Calculated properties

compound & space group & case & method & d_min(O-Au) [Å] & shortest distance from O to any Au site of the undistorted host lattice [Å] \\
\hline
cubic Au & Fm-3m & interstitial O atom, most stable position, O coordination: 4 Au & r2SCAN meta-GGA & 2.14 & 1.78 \\